{"compound": "tetragonal LaNaO6Sn2", "space_group": "I-42m, tetragonal", "method": "MACE-MPA-0 (machine-learned potential)", "remark": "without LO-TO splitting", "highest optical phonon frequency at Γ [cm-1]": 717}
{"compound": "cubic O6SnSr2Ti", "space_group": "Fm-3m, cubic", "method": "DFT-PBEsol", "remark": "without LO-TO splitting", "highest optical phonon frequency at Γ [cm-1]": 819}
{"compound": "rhombohedral ordered AlP0.5As0.5", "space_group": "R3m, rhombohedral", "method": "DFT-PBEsol", "remark": "without LO-TO splitting", "highest optical phonon frequency at Γ [cm-1]": 417}
{"compound": "rhombohedral INNiZn", "space_group": "R3m, rhombohedral", "method": "SevenNet-0 (machine-learned potential)", "remark": "without LO-TO splitting", "highest optical phonon frequency at Γ [cm-1]": 310}